Al3SbSe2 in Immm, under 0.5 GPa
functional: r2SCAN
remark: without LO-TO splitting
highest phonon wavenumber at q = 0 (without LO–TO splitting): 283 cm^-1